First-principles data

* rearranged form of amorphous Si3N4 with NH2 and NH, after replacing 1.7 NH2 per nm² by Cl, reaction NH2(surface) + HCl(g) → Cl(surface) + NH3(g), 1.16 nm² cell: RPBE//r2SCAN+rVV10 (remark: not checked against measurements; its edge-sharing tetrahedra may be unusually reactive; one patch of a glass that a learned potential made) average reaction energy from zero to this coverage -0.50 eV, average reaction energy from 0.9 per nm² to this coverage -0.41 eV
* initially unmodified, bare monoclinic HfO$_2$($\bar{1}$11) in which 1.5 O per square nanometre have each given way to 2 F, reaction O(surface) + 2 HF(g) → 2 F(surface) + H2O(g), surface area of 1.31 nm² per cell: rev-vdW-DF2//r2SCAN+rVV10 (remark: not checked against measurements) average reaction energy from zero to this coverage -2.31 eV, average reaction energy from 0.8 per nm² to this coverage -2.25 eV
* bare Al(110) following iodine adsorption, 8.9 × 10¹⁴ cm⁻² I added, reaction HI(g) → I(surface) + 1/2 H2(g), surface area of 0.90 nm² per cell: RPBE//r2SCAN+rVV10 (remark: r2SCAN+rVV10 missed its lab check; a rebuilt layer, which a real surface needn't reach) average reaction energy from zero to this coverage -0.97 eV
* bare Cu(111) following iodine adsorption, 4.6 × 10¹⁴ cm⁻² I added, reaction HI(g) → I(surface) + 1/2 H2(g), surface area of 0.66 nm² per cell: RPBE//r2SCAN+rVV10 (remark: r2SCAN+rVV10 missed its lab check) average reaction energy from zero to this coverage -1.11 eV
* Si(100)-(2×1) slab, one OH plus one H per dimer, every OH on the same row side, after Cl substitution of 2.5 OH per square nanometre, reaction OH(surface) + HCl(g) → Cl(surface) + H2O(g), surface area of 1.18 nm² per cell: r2SCAN+rVV10 (remark: this method missed its lab check on metals) average reaction energy from zero to this coverage -0.19 eV, average reaction energy from 1.7 per nm² to this coverage -0.16 eV
* (0001) surface of α-Al$_2$O$_3$ with 15.3 HCl per nm² adsorbed on the clean surface, reaction HCl(g) → HCl(surface, split or whole), surface area of 1.37 nm² per cell: RPBE//r2SCAN+rVV10 (remark: not checked against measurements; a rebuilt layer, which a real surface needn't reach) average reaction energy from zero to this coverage -0.30 eV, average reaction energy from 10.2 per nm² to this coverage 0.67 eV